CF₃COOH on an otherwise clean Mo(110) surface, intact molecule, surface coverage 0.89 nm^-2
functional: rev-vdW-DF2
remark: the same calculation in r2SCAN+rVV10 missed its lab check
E_slab+ads − E_slab − E_ads,free: -2.10 eV